1. threefold vacancy beside Nb and La in HfO2 at Δμ(O) = −3 eV: HSE06 (remark: Fermi level 2 eV below the conduction edge) formation energy 2.91 eV